Calculated properties

Within hybrid DFT (HSE06), Ti₄WCo₃ (P4/mmm) is found to have a N(E) within ~0.4 eV of E_F of 0.642 states/eV per atom.
the ordered Cd₀.₂Hg₀.₆Zn₀.₂Te (1 0 0) surface (Imm2) (9.1 Å thin film) was studied in DFT (PBEsol), where its electron affinity χ equals 4.17 eV.
Within DFT (r2SCAN), the TaNi₂Al (1 1 0) surface (Fm3̄m) (6.3 Å thin film) is found to have a surface energy of 2.24 J m⁻².
A (100) surface slab of MoIr₈ (thickness ≈ 8 Å, indexed as {110} in the underlying cubic cell, Co substituted for the outermost Ir) was studied in hybrid DFT (HSE06) (remark: doubtful), where its E_vac − E_F equals 4.39 eV.